Calculated properties

Calculations on InCl (space group Cmcm) with r2SCAN+rVV10 yield a nearest-neighbour In–Cl distance of 2.81 Å.